Computed values

r2SCAN+rVV10 run on In₂AsN (P2₁) finished: density = 6.09 g/cm³, energy above competing phases = 67 meV/atom, cohesive energy = 3.48 eV/atom, states at Fermi level = 0.00 per eV per atom
r²SCAN run on Th2FeC2 (I4/mmm) finished: formation energy = -0.4 eV per atom
r²SCAN run on Cr₆Co₃NiSi₂C₂ (Ima2) finished: magnetic moment = 0.0 μB per atom
r²SCAN run on CsFeMoO₅ (P2₁) finished: lead of parallel spins over the best other order = -340 meV per magnetic atom
HSE run on CrSeBr (F4̄3m) finished: calculated least direct gap = 2.38 eV
r2SCAN+U run on Li₂CuVO₄ (Pmn2₁) finished: volume = 11 Å³ per atom
r²SCAN run on Cd3InCr8AsSe3S12 (P1), (001) surface finished: surface energy = 0.7 J/m²
HSE06+D3 run on Cu₂TiTe₂ (P3̄m1) finished: magnetic moment = 0.0 μB per atom
r2SCAN+rVV10 run on CaMg3Te4 (P4/mmm) (remark: the crystal is unstable) finished: energy to give off solid Te = 1.91 eV per Te atom
r²SCAN run on K2MgGeTe4 (I-42m) finished: shear modulus = 11 GPa, Young's modulus = 28 GPa
r²SCAN run on AcCrGe₃ (P6₃/mmc) finished: volume = 21 Å³ per atom
r²SCAN run on Co₃PdCu₄Be₂ (P4/mmm) finished: largest atomic moment = 1.60 μB, magnetisation = 0.00 T, size of the spin polarisation at Fermi level = 0.00 %, lead of parallel spins over the best other order = -17 meV per magnetic atom
r2SCAN+rVV10 run on ScBi₃As₄ (C2) finished: magnetic moment = 0.0 μB per atom
r2SCAN+rVV10 run on GeSiSe₄ (C2/m) finished: density = 4.30 g/cm³, energy above competing phases = 2 meV/atom, cohesive energy = 3.68 eV/atom
r²SCAN run on Rh₂O₃ (R3̄c) finished: density = 7.96 g/cm³, energy above competing phases = 7 meV/atom, cohesive energy = 4.75 eV/atom; vs experimental value: density = 8.2 g/cm³ (hexagonal, 298 K)
r2SCAN+rVV10 run on Mn(SCN)₂(111̄) surface (C2/m) finished: surface energy = 0.2 J/m²
r²SCAN run on K₃CoO₂ (Pnma) finished: magnetic moment = 0.0 μB per atom
r²SCAN run on YMn₃O₅ (P3m1) finished: volume = 13 Å³ per atom
r2SCAN+rVV10 run on Be₂(BO₃)(NO₃) (Ama2) finished: density = 2.16 g/cm³, cohesive energy = 5.57 eV/atom
r²SCAN run on Ca₂LaTi₂N₅ (I4/mmm) finished: density = 4.41 g/cm³, cohesive energy = 5.75 eV/atom
LDA run on FeRu₄Si (P6̄m2) finished: gain of a non-collinear order over the lowest collinear one = 11.2 meV per magnetic atom, gain of a non-collinear order with the crystal held = 10.3 meV per magnetic atom, gain of a non-coplanar order over the lowest flat or collinear one = 0.0 meV per magnetic atom, gain of the lowest order found, collinear or not, over the try's own = 11.2 meV per magnetic atom, angle between the nearest spins that lie on no one line = 120 °, net moment per magnetic atom with spins free to turn = 0.00 μB
r²SCAN run on MnRu₃Si₆ (P4̄c2) finished: density = 6.46 g/cm³, energy above competing phases = 105 meV/atom, cohesive energy = 5.46 eV/atom
r²SCAN run on Zn₃TeO₆ (C2) finished: formation energy = -1.4 eV per atom
r²SCAN run on YIn₃N₄ (Pmn2₁) finished: density = 6.59 g/cm³, energy above competing phases = 33 meV/atom, cohesive energy = 4.34 eV/atom, states at Fermi level = 0.01 per eV per atom